First-principles data

At the DFT-r2SCAN level, La4Mg in I4/m, no. 87 shows a field gradient Vzz (La) of -7.67 ×10²¹ V/m², a field gradient's asymmetry (La) of 0.24, a quadrupole coupling size (La) of 38.2 MHz, a highest NQR line (La) of 8.14 MHz, a field gradient Vzz (Mg) of 0.06 ×10²¹ V/m² and a field gradient's asymmetry (Mg) of 0.00.
According to DFT-r2SCAN, BLaNNi in P4/nmm, no. 129 has a field gradient Vzz (La) of 0.72 ×10²¹ V/m², a field gradient's asymmetry (La) of 0.00, a quadrupole coupling size (La) of 3.61 MHz, a highest NQR line (La) of 0.774 MHz, a field gradient Vzz (Ni) of 3.67 ×10²¹ V/m² and a field gradient's asymmetry (Ni) of 0.00.
At the DFT-r2SCAN level, Cu2HgS4Si in I-42m, no. 121 shows a field gradient Vzz (Cu) of -0.49 ×10²¹ V/m², a field gradient's asymmetry (Cu) of 0.00, a quadrupole coupling size (Cu) of 2.60 MHz, a highest NQR line (Cu) of 1.30 MHz, a field gradient Vzz (Si) of -0.55 ×10²¹ V/m² and a field gradient's asymmetry (Si) of 0.00.
According to r²SCAN+rVV10, C6H2Cl2INO2 in Pnma, no. 62 has a field gradient Vzz (O) of -22.3 ×10²¹ V/m², a field gradient's asymmetry (O) of 0.56, a quadrupole coupling size (O) of 13.8 MHz, a highest NQR line (O) of 3.92 MHz, a field gradient Vzz (N) of -2.27 ×10²¹ V/m² and a field gradient's asymmetry (N) of 0.21.
According to r²SCAN+rVV10, CeCl7Li3 in Cm, no. 8 has a field gradient Vzz (Ce) of 6.73 ×10²¹ V/m² and a field gradient's asymmetry (Ce) of 0.35.
At the DFT-r2SCAN level, N2Sc2Zr in Immm, no. 71 shows a field gradient Vzz (Sc) of -2.11 ×10²¹ V/m², a field gradient's asymmetry (Sc) of 0.15, a quadrupole coupling size (Sc) of 11.2 MHz, a highest NQR line (Sc) of 2.40 MHz, a field gradient Vzz (Zr) of 15.7 ×10²¹ V/m² and a field gradient's asymmetry (Zr) of 0.00.
At the DFT-r2SCAN level, Al15Ba2Mg2 in R-3m, no. 166 shows a field gradient Vzz (Ba) of 1.39 ×10²¹ V/m², a field gradient's asymmetry (Ba) of 0.00, a quadrupole coupling size (Ba) of 7.96 MHz, a highest NQR line (Ba) of 3.98 MHz, a field gradient Vzz (Mg) of 0.22 ×10²¹ V/m² and a field gradient's asymmetry (Mg) of 0.00.
According to DFT-r2SCAN, AgMgO4V in I-4, no. 82 has a field gradient Vzz (Ag) of 4.59 ×10²¹ V/m², a field gradient's asymmetry (Ag) of 0.00, a field gradient Vzz (Mg) of 0.57 ×10²¹ V/m², a field gradient's asymmetry (Mg) of 0.00, a quadrupole coupling size (Mg) of 2.75 MHz and a highest NQR line (Mg) of 0.826 MHz.
According to DFT-r2SCAN, V12Ge3Sb in Pmmm has a field gradient Vzz (Sb) of 2.53 ×10²¹ V/m², a field gradient's asymmetry (Sb) of 0.25, a quadrupole coupling size (Sb) of 33.2 MHz and a highest NQR line (Sb) of 9.82 MHz.
According to r²SCAN+rVV10, GaTaBr6 in C2/m has a field gradient Vzz (Ga) of 4.20 ×10²¹ V/m², a field gradient's asymmetry (Ga) of 0.46, a quadrupole coupling size (Ga) of 17.4 MHz, a highest NQR line (Ga) of 8.98 MHz, a field gradient Vzz (Ta) of 4.43 ×10²¹ V/m² and a field gradient's asymmetry (Ta) of 0.29.
At the DFT-r2SCAN level, InO12Tc3 in R3c, no. 161 shows a field gradient Vzz (In) of -1.08 ×10²¹ V/m², a field gradient's asymmetry (In) of 0.00, a quadrupole coupling size (In) of 20.2 MHz, a highest NQR line (In) of 3.37 MHz, a field gradient Vzz (Tc) of -2.93 ×10²¹ V/m² and a field gradient's asymmetry (Tc) of 0.29.
At the DFT-r2SCAN level, AlLa2Ni8Rh in Cmmm, no. 65 shows a field gradient Vzz (Al) of 2.74 ×10²¹ V/m², a field gradient's asymmetry (Al) of 0.79, a quadrupole coupling size (Al) of 9.70 MHz and a highest NQR line (Al) of 2.65 MHz.